HSE06 predicts that CsCrI3 (space group Pbcn) has a mean AM spin splitting at the HSE06 level of 0.000 eV.

r2SCAN gives BiCuF6 (space group P21/c) a D<sub>calc</sub> of 5.28 g/cc.

r²SCAN+rVV10 gives tetragonal Bi<sub>2</sub>YNaCs<sub>2</sub> (space group P-4m2) a total magnetic moment per atom of 0.0 μ_B/atom.

r²SCAN+rVV10 gives orthorhombic Ba<sub>2</sub>Ra<sub>2</sub>SbI<sub>5</sub> (space group Immm) a V/N of 49 Å^3/atom.

r²SCAN+rVV10 predicts that inverse trirutile Mn<sub>2</sub>TeO<sub>6</sub> (space group P4<sub>2</sub>/mnm) has a total magnetic moment per atom of 0.0 μ_B/atom.

When CdSe (Fm-3m) is measured, the bulk modulus is 74 GPa (6-coordinate, high-pressure phase). r²SCAN+rVV10 predicts that rock-salt CdSe has a bulk elastic modulus of 74 GPa.

PBE predicts that tetragonal Pt<sub>2</sub>CoFe (space group P4/mmm) has a heat of formation of -0.2 eV atom⁻¹.

r2SCAN predicts that CeAgAl3 (space group #107) has a V/N of 21 Å^3/atom.

r²SCAN+U gives MnPdF6 (space group P21/c) a total magnetic moment per atom of 0.6 μ_B/atom.

r2SCAN predicts that trigonal SnPd<sub>2</sub>Li<sub>2</sub> (space group P-3m1) has a V/N of 18 Å^3/atom.

r2SCAN gives tetragonal Zr<sub>4</sub>N<sub>5</sub> (space group I4/m) a heat of formation of -1.8 eV atom⁻¹.

r2SCAN predicts that tetragonal Mn<sub>2</sub>BaSiP (space group P4/mmm) has a D<sub>calc</sub> of 4.82 g/cc, a signed distance to the hull of all other phases (positive above) of 77 meV/atom, an E<sub>coh</sub> per atom of 3.99 eV atom⁻¹ and a D(E<sub>F</sub>) of 0.27 per eV per atom.

r²SCAN+rVV10 gives orthorhombic CrRb<sub>2</sub>I<sub>4</sub> (space group Cmce) a V/N of 41 Å^3/atom.

As measured, ZnLi2GeSe4 (monoclinic, Pc) has a band gap of 1.86 eV. r²SCAN with spin-orbit coupling predicts that tetragonal ZnLi<sub>2</sub>GeSe<sub>4</sub> (space group I-4) has a bandgap computed using r2SCAN with SOC of 2.20 eV.

r²SCAN+U gives tetragonal Mn<sub>3</sub>O<sub>2</sub>F<sub>4</sub> (space group P4<sub>2</sub>/mnm) a site magnetic moment (max.) of 4.25 μ_B, a magnetization of 0.00 T and an energy of the lowest non-ferromagnetic order relative to the ferromagnetic state of -16 meV per magnetic atom.

the learned potential PET-OMATPES, at its own relaxed structure and not DFT's gives monoclinic CrRb<sub>3</sub>I<sub>3</sub>Cl<sub>2</sub> (space group C2/c) a volume after relaxation with a machine learning potential of 38.54 Å^3/atom, a formation energy from a machine learning potential at its own optimized geometries of -1.571 eV atom⁻¹ and a formation energy with respect to competing phases, with relaxations and energies from the same ML interatomic potential of 131 meV/atom.